compound, method, first product's Hirshfeld charge on aluminum [e], r_N–H (new bond in product 2) [angstrom], Mayer bond order (MBO) of the newly formed N–H bond in the second product, Hirshfeld (stockholder) charge on the second product's N atom [e]
Al(N(CH3)2)3 + NH2 → Al(CH3NCH2)(N(CH3)2)2 + NH3 in the gas phase, ωB97X-D3(BJ), 0.59, 1.01, 1.00, -0.33